DFT results

monoclinic ScInCrF₆ in No. 5
functional: SevenNet-l3i5 (machine-learned potential)
remark: without LO-TO splitting
highest zone-center phonon frequency: 460 cm-1

monoclinic ScSeS in No. 4
functional: MACE-MPA-0 (machine-learned potential)
remark: without LO-TO splitting
highest zone-center phonon frequency: 292 cm-1

orthorhombic Ca₃Mg₂In₂ in No. 71
functional: SevenNet-0 (machine-learned potential)
remark: without LO-TO splitting
highest zone-center phonon frequency: 236 cm-1

tetragonal ordered In₀.₄Al₀.₆Sb in No. 119
functional: PET-MAD-S 1.6 (machine-learned potential)
remark: without LO-TO splitting
highest zone-center phonon frequency: 322 cm-1

MgFe6Ge4 in R-3m
functional: PBEsol
remark: without LO-TO splitting
highest zone-center phonon frequency: 346 cm-1

monoclinic ordered Mg₀.₅Cd₀.₂₅Hg₀.₂₅Se in No. 8
functional: PBEsol
remark: without LO-TO splitting
highest zone-center phonon frequency: 287 cm-1

CaPd4Ga2Al in R-3m
functional: PET-MAD-S 1.6 (machine-learned potential)
remark: without LO-TO splitting
highest zone-center phonon frequency: 374 cm-1

Hf2RuRh in P4/mmm
functional: MACE-MPA-0 (machine-learned potential)
remark: without LO-TO splitting
highest zone-center phonon frequency: 166 cm-1

monoclinic KHgS in No. 12
functional: PBEsol
remark: without LO-TO splitting
highest zone-center phonon frequency: 218 cm-1

tetragonal YRh₂GaSi in No. 129
functional: PET-OMat-S (machine-learned potential)
remark: without LO-TO splitting
highest zone-center phonon frequency: 422 cm-1

tetragonal Y₃Pd₂Al in No. 123
functional: PBEsol
remark: without LO-TO splitting
highest zone-center phonon frequency: 245 cm-1

tetragonal YZrBi in No. 139
functional: SevenNet-0 (machine-learned potential)
remark: without LO-TO splitting
highest zone-center phonon frequency: 149 cm-1

hexagonal Ru₅Ni₃ in No. 187
functional: SevenNet-0 (machine-learned potential)
remark: without LO-TO splitting
highest zone-center phonon frequency: 284 cm-1

Ca6Pt5Ag in Cmmm
functional: PBEsol
remark: without LO-TO splitting
highest zone-center phonon frequency: 264 cm-1

tetragonal Hf₂CrN₃ in No. 139
functional: PET-OMat-S (machine-learned potential)
remark: without LO-TO splitting
highest zone-center phonon frequency: 670 cm-1

Ti3Cu2Ga in P4/mmm
functional: PET-MAD-S 1.6 (machine-learned potential)
remark: without LO-TO splitting
highest zone-center phonon frequency: 266 cm-1

LuBiO4 in P21/c
functional: PBEsol
remark: without LO-TO splitting
highest zone-center phonon frequency: 637 cm-1

monoclinic Cu₂ZrSSeTe in No. 12
functional: PBEsol
remark: without LO-TO splitting
highest zone-center phonon frequency: 319 cm-1

monoclinic Co₂V₂O₇ in No. 12
functional: PBEsol
remark: without LO-TO splitting
highest zone-center phonon frequency: 833 cm-1

orthorhombic Fe₅Co₆Al in No. 71
functional: PBEsol
remark: without LO-TO splitting
highest zone-center phonon frequency: 367 cm-1

tetragonal Li₆S₂Se in No. 139
functional: PET-OMat-S (machine-learned potential)
remark: without LO-TO splitting
highest zone-center phonon frequency: 467 cm-1

monoclinic Ca₂N₂I in No. 15
functional: PET-OMat-S (machine-learned potential)
remark: without LO-TO splitting
highest zone-center phonon frequency: 1240 cm-1

rhombohedral Ta₃In₂Se₆ in No. 155
functional: PBEsol
remark: without LO-TO splitting
highest zone-center phonon frequency: 255 cm-1

tetragonal Ti₂V₂Ir in No. 139
functional: PET-OMAD-S (machine-learned potential)
remark: without LO-TO splitting
highest zone-center phonon frequency: 312 cm-1